Computed values

r²SCAN gives Li7O2BrCl2 [I4/mmm] a formation energy from the elements of -1.95 eV atom⁻¹.
r²SCAN predicts that a (110)-oriented surface of Ti3P-type La3Ge has a surface energy per unit area of 0.77 J m-2.
r²SCAN predicts that a Zn interstitial defect (Zn_i) in NiCu15 [P-6m2] (remark: with one Cu atom pushed out of its site, with the framework broken) has an E_b of one added Zn atom of -2.96 eV.
r²SCAN predicts that Ir2Ge3 [P6_3/mmc] has a net spin moment of 0.00 μ_B/atom.
r²SCAN predicts that a (120)-oriented surface of Ba2ZnAs2 [Ibam] has a surface energy per unit area of 0.51 J m-2.
r²SCAN predicts that V2GaN [P6_3/mmc] has a volume per atom of 11.7 A^3/atom.
r2SCAN+rVV10 gives a (10-14)-oriented surface of KYTe2 [R-3m] a surface energy per unit area of 0.41 J m-2.
r²SCAN predicts that Sr16BeZn7P16 [P1] has a net spin moment of 0.00 μ_B/atom.
HSE06 gives Ba6PtTi5O18 [P3m1] a calculated smallest direct gap of 3.65 eV.
r²SCAN predicts that orthorhombic Sb2Se3 has an electronic dielectric permittivity ε_el (r2SCAN meta-GGA) of 14.95. In experiments on it, the electronic permittivity is 13.7 (along a, 300 K, infrared reflectance).
r²SCAN gives Sr2CdIrO6 [P21/c] an E(lowest collinear) − E(noncollinear) of 0.0 meV per magnetic atom, a stabilisation energy of non-collinear magnetic order at fixed crystal structure of 0.0 meV per magnetic atom, an energy lowering from the most stable planar or collinear to a non-coplanar spin structure of 0.0 meV per magnetic atom, a stabilization energy of the most stable spin configuration found, collinear or not, relative to the trial's own configuration of 0.5 meV per magnetic atom, a resultant moment per magnetic site with spin orientations relaxed of 0.00 μB and a net magnetization μ₀M with unconstrained spin directions of 0.00 T.
RPBE against the same mixture relaxed again gives LaCoAl4 [Pmma] (compare: mixture) a RPBE reaction energy for formation from the competing phases of -20 meV per atom.
r²SCAN predicts that Sr3PbI8 [P63mc] has a formation energy from the elements of -1.65 eV atom⁻¹.
r²SCAN gives TbNi2In [Pmma] an elastic shear modulus of 47 GPa and a tensile modulus of 123 GPa.
r²SCAN gives Ba2GaGeN [P21/m] a net spin moment of 0.00 μ_B/atom.
r²SCAN predicts that a neutral Pt vacancy in Sc3MgPt2 [Pmc21] (Pt-rich) has a ΔE_f of 3.35 eV.